Within r²SCAN+rVV10, atomic oxygen adsorbed on the clean (111) facet of Ir (adsorbate loading of 0.98 per nm²) is found to have a slab deformation energy of 0.18 eV, an interaction energy between the deformed adsorbate and the deformed surface of -4.97 eV, an Ec^nl contribution to E_ads of -0.12 eV, a change in vibrational zero-point energy (ZPE) due to adsorption of 0.08 eV and an ω_max of the adsorbate (harmonic) of 512 cm-1. Within r²SCAN+rVV10, TaCl₅/Si(100)-(2×1)-H (one H bonded to each dimer atom) (undissociated, 0.85 molecules/nm²) is found to have a slab deformation energy of 0.08 eV, an energy cost of distorting the adsorbate from its free geometry to its adsorbed geometry of 0.19 eV, an interaction energy between the deformed adsorbate and the deformed surface of -1.02 eV, an Ec^nl contribution to E_ads of -0.44 eV, a change in vibrational zero-point energy (ZPE) due to adsorption of 0.01 eV and an ω_max of the adsorbate (harmonic) of 405 cm-1. Within r²SCAN+rVV10, Ru(EtCp)2 adsorbed on hydroxylated α-Al2O3(0001), with 15.3 bridging OH per nm² (undissociated, 0.73 molecules/nm²) is found to have a slab deformation energy of 0.03 eV, an energy cost of distorting the adsorbate from its free geometry to its adsorbed geometry of 0.03 eV, an interaction energy between the deformed adsorbate and the deformed surface of -1.08 eV and an Ec^nl contribution to E_ads of -0.61 eV. Within r²SCAN+rVV10, SiH2(NHtBu)2 adsorbed on dried amorphous SiO2, with strained, exposed Si and 1.4 free OH per nm² (undissociated, 0.69 molecules/nm²) (remark: one small patch, and a learned potential made the glass; the surface is metastable, as it has a lower form) is found to have a slab deformation energy of 1.24 eV, an energy cost of distorting the adsorbate from its free geometry to its adsorbed geometry of 0.65 eV, an interaction energy between the deformed adsorbate and the deformed surface of -3.82 eV and an Ec^nl contribution to E_ads of -0.62 eV. Within r²SCAN+rVV10, adsorbed XeF₂ on β-Si₃N₄(0001) with surface densities of 6.0 nm⁻² OH and 6.0 nm⁻² NH (undissociated, 0.67 molecules/nm²) (remark: the surface is metastable, as it has a lower form; at best metastable, as a reacted form is lower in r2SCAN+rVV10) is found to have a slab deformation energy of 0.05 eV, an energy cost of distorting the adsorbate from its free geometry to its adsorbed geometry of 0.02 eV, an interaction energy between the deformed adsorbate and the deformed surface of -0.57 eV, an Ec^nl contribution to E_ads of -0.20 eV, a change in vibrational zero-point energy (ZPE) due to adsorption of 0.02 eV and an ω_max of the adsorbate (harmonic) of 550 cm-1. Within r²SCAN+rVV10, trisilylamine adsorbed on fluorinated monoclinic HfO2(001), with 7.6 bridging F per nm² (coverage 0.95 per nm², intact) (remark: one of several forms of this termination; the surface is metastable, as it has a lower form; at best metastable, as a reacted form is lower in r2SCAN+rVV10) is found to have a slab deformation energy of 0.11 eV, an energy cost of distorting the adsorbate from its free geometry to its adsorbed geometry of 0.11 eV, an interaction energy between the deformed adsorbate and the deformed surface of -1.22 eV and an Ec^nl contribution to E_ads of -0.46 eV. Within r²SCAN+rVV10, MoOCl₄ adsorbed on TiN(111) with a full monolayer of O at the next N lattice sites and 1/3 ML H bonded to the O (undissociated, 1.08 molecules/nm²) (remark: an idealized termination; a bond of the surface opens) is found to have a slab deformation energy of 4.70 eV, an energy cost of distorting the adsorbate from its free geometry to its adsorbed geometry of 1.78 eV, an interaction energy between the deformed adsorbate and the deformed surface of -8.65 eV, an Ec^nl contribution to E_ads of -0.33 eV, a change in vibrational zero-point energy (ZPE) due to adsorption of 0.01 eV and an ω_max of the adsorbate (harmonic) of 735 cm-1. ZnMe2 adsorbed on hydroxylated monoclinic ZrO2(-111), with 4.5 bridging OH per nm² (undissociated, 0.75 molecules/nm²) was studied in r²SCAN+rVV10 (remark: a bond of the surface opens), where its slab deformation energy equals 0.53 eV, its energy cost of distorting the adsorbate from its free geometry to its adsorbed geometry equals 0.75 eV, its interaction energy between the deformed adsorbate and the deformed surface equals -2.63 eV and its Ec^nl contribution to E_ads equals -0.38 eV. Within r²SCAN+rVV10, pyridine adsorbed on Ge(100)-(2×1), with one OH and one H on each dimer, and every OH on the same side of the row (undissociated, 0.78 molecules/nm²) is found to have a slab deformation energy of 0.11 eV, an energy cost of distorting the adsorbate from its free geometry to its adsorbed geometry of 0.01 eV, an interaction energy between the deformed adsorbate and the deformed surface of -0.81 eV and an Ec^nl contribution to E_ads of -0.23 eV. Within r²SCAN+rVV10, Al₂Cl₆/Cu(111), clean surface (undissociated, 1.14 molecules/nm²) (remark: partly dissociated, with a bond stretched by over 18%; at best metastable, as a reacted form is lower in r2SCAN+rVV10) is found to have a slab deformation energy of 0.12 eV, an energy cost of distorting the adsorbate from its free geometry to its adsorbed geometry of 2.84 eV, an interaction energy between the deformed adsorbate and the deformed surface of -4.63 eV and an Ec^nl contribution to E_ads of -0.81 eV. Within r²SCAN+rVV10, AlMe3 adsorbed on fluorinated bixbyite In2O3(111), with 10.1 F per nm² (undissociated, 0.56 molecules/nm²) (remark: partly dissociated, with a bond stretched by over 18%; one of several forms of this termination; at best metastable, as a reacted form is lower in r2SCAN+rVV10) is found to have a slab deformation energy of 1.45 eV, an energy cost of distorting the adsorbate from its free geometry to its adsorbed geometry of 3.22 eV, an interaction energy between the deformed adsorbate and the deformed surface of -6.86 eV and an Ec^nl contribution to E_ads of -0.34 eV. adsorbed H₂O on rutile TiO₂(110) after fluorination to 5.2 terminal plus 5.2 bridging F per nm² (undissociated, 0.87 molecules/nm²) was studied in r²SCAN+rVV10 (remark: the surface is metastable, as it has a lower form), where its slab deformation energy equals 0.93 eV, its energy cost of distorting the adsorbate from its free geometry to its adsorbed geometry equals 0.01 eV, its interaction energy between the deformed adsorbate and the deformed surface equals -1.51 eV, its Ec^nl contribution to E_ads equals -0.16 eV, its change in vibrational zero-point energy (ZPE) due to adsorption equals 0.14 eV and its ω_max of the adsorbate (harmonic) equals 3625 cm-1.